First-principles data

ScCo2NiC (P4/mmm), neutral Sc antisite on the Ni site, 30 atoms per supercell, pure elements as reference by r2SCAN meta-GGA (remark: doubtful: it includes the strain energy of another functional's geometry) => defect formation enthalpy ΔH_f 0.4 eV
BeGePAs (Cc), neutral Be-on-Ge antisite, 40-atom cell, from the pure elements by PET-OMAD-S (machine-learned potential) => defect formation enthalpy ΔH_f 0.6 eV
Nb3Ru7Ir2 (P-4m2), neutral Ru vacancy (site 4 of 4), 48-atom cell, from the pure elements by MS-B86bl (remark: doubtful: it includes the strain energy of another functional's geometry) => defect formation enthalpy ΔH_f 2.6 eV
Sc4IrZn3 (P4/mmm), neutral Ir vacancy, 32-atom cell, from the pure elements by rev-vdW-DF2 (remark: doubtful: it includes the strain energy of another functional's geometry) => defect formation enthalpy ΔH_f 3.0 eV
HfRh4Ga3 (P4/mmm), neutral Rh antisite on the Ga site (site 1 of 3), 32 atoms per supercell, pure elements as reference by HSE06 hybrid DFT (remark: doubtful: it includes the strain energy of another functional's geometry) => defect formation enthalpy ΔH_f 2.3 eV
TaWMo2N4 (P-3m1), neutral vacancy on the Ta sublattice, 32 atoms per supercell, pure elements as reference by rMS-RPBEl (remark: doubtful: it includes the strain energy of another functional's geometry) => defect formation enthalpy ΔH_f 0.5 eV
Hf2Zr3C2N3 (Cm), neutral vacancy on the N sublattice (site 2 of 3), 30 atoms per supercell, pure elements as reference by PET-MAD-S 1.6 (machine-learned potential) => defect formation enthalpy ΔH_f 3.3 eV
ordered PbS0.9Se0.1 (C2/m), neutral vacancy on the S sublattice (site 1 of 5), 40 atoms per supercell, pure elements as reference by r2SCAN+SOC (remark: doubtful: it includes the strain energy of another functional's geometry) => defect formation enthalpy ΔH_f 2.1 eV
Hf5In (P4/mmm), neutral interstitial He, 24-site supercell, μ_In at the In-rich limit by r2SCAN meta-GGA => defect formation enthalpy ΔH_f 2.4 eV
K2CaSnO4 (P2/m), neutral Ca antisite on the K site (site 2 of 2), 32 atoms per supercell, pure elements as reference by PET-OMat-S+D3(BJ) (machine-learned potential) => defect formation enthalpy ΔH_f -1.7 eV
PbRu2ZrO6 (R3), neutral vacancy on the Pb sublattice, 40 atoms per supercell, pure elements as reference by MS-PBEl (remark: doubtful: it includes the strain energy of another functional's geometry) => defect formation enthalpy ΔH_f 0.3 eV
ordered PtS1.25Te0.75 (Pm), neutral native S interstitial, 24 atoms per supercell, pure elements as reference by rev-vdW-DF2 (remark: doubtful: it includes the strain energy of another functional's geometry) => defect formation enthalpy ΔH_f 1.2 eV
ZnMnSiO5 (P-1), neutral Mn-on-Zn antisite, 32-atom cell, from the pure elements by DFT (PBEsol) (remark: not the ground state) => defect formation enthalpy ΔH_f 0.2 eV
Rh2AuIn (P4/mmm), neutral Rh vacancy, 32-atom cell, from the pure elements by PET-OMat-S (machine-learned potential) => defect formation enthalpy ΔH_f 0.1 eV
ordered SrAg2Sb0.5As1.5 (P-4m2), neutral vacancy on the Sr sublattice, 30 atoms per supercell, pure elements as reference by SevenNet-l3i5 (machine-learned potential) => defect formation enthalpy ΔH_f 3.4 eV
HgAl2SeTe3 (P1), neutral vacancy on the Al sublattice (site 1 of 2), 35 atoms per supercell, pure elements as reference by revTPSS (remark: doubtful: it includes the strain energy of another functional's geometry) => defect formation enthalpy ΔH_f 2.6 eV
PtCu (I41/amd), neutral vacancy on the Cu sublattice, 32-site supercell, μ_Pt at the Pt-rich limit by HSE06 hybrid DFT (remark: doubtful: it includes the strain energy of another functional's geometry) => defect formation enthalpy ΔH_f 1.2 eV
Sr2Ir4SnSb3 (P-4m2), neutral vacancy on the Sr sublattice, 30 atoms per supercell, pure elements as reference by MACE-MPA-0 (machine-learned potential) => defect formation enthalpy ΔH_f 3.3 eV
Y6ZnTe2 (P-62m), neutral Zn antisite on the Te site, 27 atoms per supercell, pure elements as reference by r2SCAN+SOC => defect formation enthalpy ΔH_f 2.8 eV
ordered Ga0.5Al0.5Sb (R3m), neutral interstitial Cu, 32 atoms per supercell, pure elements as reference by DFT-LDA => defect formation enthalpy ΔH_f 1.5 eV
Pb6S2SeTe3 (C2), neutral vacancy on the Te sublattice (site 1 of 3), 36 atoms per supercell, pure elements as reference by HSE06 hybrid DFT (remark: doubtful: it includes the strain energy of another functional's geometry) => defect formation enthalpy ΔH_f 2.1 eV
ordered PdGa0.25Al0.75 (R3), neutral Pd antisite on the Ga site, 32 atoms per supercell, pure elements as reference by vdW-DF3-opt2 (remark: doubtful: it includes the strain energy of another functional's geometry) => defect formation enthalpy ΔH_f 1.2 eV
NbTi3O8 (C2/m), neutral native O interstitial, 36 atoms per supercell, pure elements as reference by DFT (PBEsol) => defect formation enthalpy ΔH_f -1.2 eV
InGa6N7 (R3), neutral vacancy on the Ga sublattice (site 2 of 2), 28 atoms per supercell, pure elements as reference by HSE06 hybrid DFT (remark: doubtful: it includes the strain energy of another functional's geometry) => defect formation enthalpy ΔH_f 7.7 eV
Y6AlTe2 (P-62m), neutral native Te interstitial, 27 atoms per supercell, pure elements as reference by DFT (PBEsol) => defect formation enthalpy ΔH_f -0.4 eV
Cd7ZnSe5Te3 (P3m1), neutral Cd vacancy (site 5 of 7), 48-atom cell, from the pure elements by MACE-MPA-0+D3(BJ) (machine-learned potential) => defect formation enthalpy ΔH_f 2.1 eV
Sr2Mg5Si3 (P4mm), neutral vacancy on the Si sublattice (site 2 of 3), 30 atoms per supercell, pure elements as reference by MACE-MPA-0 (machine-learned potential) => defect formation enthalpy ΔH_f 1.5 eV
ZrNi5Al4 (P4/mmm), neutral vacancy on the Ni sublattice (site 3 of 3), 40 atoms per supercell, pure elements as reference by DFT-LDA (remark: doubtful: it includes the strain energy of another functional's geometry) => defect formation enthalpy ΔH_f 1.5 eV
Ga4B3P7 (Cm), neutral vacancy on the P sublattice (site 6 of 7), 42 atoms per supercell, pure elements as reference by r2SCAN meta-GGA => defect formation enthalpy ΔH_f 2.9 eV
TiSn2PtSe8 (P2/m), neutral vacancy on the Se sublattice (next to 1 Sn and 2 Ti), 24 atoms per supercell, pure elements as reference by r2SCAN+rVV10 => defect formation enthalpy ΔH_f 1.6 eV
Hf5ZrC3N3 (P3m1), neutral H interstitial, 36-atom cell, from the pure elements by r2SCAN meta-GGA => defect formation enthalpy ΔH_f 1.3 eV
Hf4C3O (Cmmm), neutral native C interstitial, 32 atoms per supercell, pure elements as reference by optB88-vdW (remark: doubtful: it includes the strain energy of another functional's geometry) => defect formation enthalpy ΔH_f 3.7 eV